First-principles data

compound, system, functional, remark, quadrupole coupling C_Q of ¹⁷O [MHz], field-gradient asymmetry η
a-InGaZnO4 (cooling rate 3 K/ps), "O atom (bonded to 1 In, 1 Ga and 1 Zn; 3.12 Å from the defect) at an O vacancy (charge 0; the missing O was bonded to 3 In; nearest metals In at 1.9 Å, In at 2.0 Å, In at 2.1 Å, Zn at 2.9 Å and Ga at 3.4 Å)", DFT (r2SCAN), such values missed their lab check; a learned potential made the glass, 4.66, 0.45